* β-Si3N4(0001) surface with 6.0 NH2 and 6.0 NH groups per nm², surface N atom (bonded to 2 H and Si, and to Hf of the adsorbate; donating an H bond to N; level with the adsorbate-free surface's top heavy atom; one of 2 alike) beside the adsorbed product of the step Hf-N-H* + WF6 → Hf-N-WF5* + HF (earlier: HfCl4 binds at N-H and loses Cl as HCl, then NH3 replaces the grafted group's Cl with NH2, releasing HCl (three times)), adsorption density 0.67 nm⁻²: r2SCAN on r2SCAN+rVV10 geometries (remark: the product may have lower forms) Bader charge of N (ground state) -1.64 e, Bader charge of N (with the core hole, counting its charge) -1.43 e, range of the initial-state N 1s shifts over the like atoms (highest less lowest) 0.11 eV
* a-SiO2 (4.1 OH/nm²), N atom (in C6H16HfN2; bonded to 2 C and Hf; one of 2 alike) of the adsorbed product of the step O-H* + O-Hf(NEtMe)3* → (O)2Hf(NEtMe)2* + HNEtMe (earlier: Hf(NEtMe)4 binds at O-H and loses NEtMe as HNEtMe), adsorption density 0.69 nm⁻²: r2SCAN on r2SCAN+rVV10 geometries (remark: one small patch, and a learned potential made the glass; the surface is metastable, as it has a lower form; the product may have lower forms) Bader charge of N (ground state) -1.28 e, Bader charge of N (with the core hole, counting its charge) -1.19 e, adsorbate's gain of Bader electrons with the core hole (which overstates the charge transfer) 0.14, range of the initial-state N 1s shifts over the like atoms (highest less lowest) 0.23 eV